First-principles data

[PBEsol] pyrite-type SnO2 [#205], strained +2.25% in shear between [110] and [001]: E_strained − E_unstrained = 1.938 meV atom⁻¹, shearing stress (τ) = 2.475 GPa